MS-PBEl predicts that Rb(Cs) (site 2 of 2) in Cs3As2Cl9 (P-3m1) (1 of 6 replaced) (remark: doubtful: it includes the strain energy of another functional's geometry) has a substitution energy of 0.16 eV.

PBEsol predicts that Zn(Si) (next to 6 Hf and 2 Si) in hafnium disilicide (HfSi2) (C2/c) (1 of 20 replaced) has a substitution energy of 0.25 eV.

PBEsol predicts that Cd(Ga) (site 5 of 7) in ordered Ga0.875Al0.125Sb (Cm) (1 of 21 replaced) (remark: doubtful) has a substitution energy of 0.53 eV.

r2SCAN+D3(BJ) predicts that Sb(Pt) (site 1 of 2) in TiPt3S8 (titanium platinum sulfide) (P-3m1) (1 of 12 replaced) has a substitution energy of 1.03 eV.

r2SCAN+SOC predicts that In(Al) in intermetallic LaYAgAl (P4mm) (1 of 8 replaced) has a substitution energy of -0.35 eV.

r2SCAN-L predicts that Se(P) (site 3 of 3) in In2NP (Cm) (1 of 9 replaced) (remark: doubtful: it includes the strain energy of another functional's geometry) has a substitution energy of -0.45 eV.

r²SCAN gives Ag(Zn) in intermetallic SrZn2 (P6/mmm) (1 of 24 replaced) a substitution energy of -0.03 eV.

r²SCAN predicts that Zn substituting for In (next to 3 Cu, 6 In and 2 Ni) in NiCuIn3 (P3m1) (1 in 18) has a substitution energy of -0.08 eV.

MACE-MPA-0 (machine-learned potential) gives As(Ge) in GeSb4Se4 (P-3m1) (1 of 4 replaced) (remark: doubtful: it includes the strain energy of another functional's geometry) a substitution energy of 0.68 eV.

PET-MAD-S 1.6 (machine-learned potential) gives Sb(Te) (next to 3 Ga) in a sheet of In2Ga4Te3S3 (1 of 9 replaced) a substitution energy of 0.90 eV.

PET-OMat-S (machine-learned potential) predicts that In(Au) (site 1 of 3) in La2Au4Ga3Si (lanthanum gold gallium silicide) (C222) (1 of 12 replaced) has a substitution energy of 0.36 eV.

PBEsol gives Pd substituting for Ag (9-fold site) in CaAg4Al6 (P-6m2) (1 in 12) a substitution energy of -2.05 eV.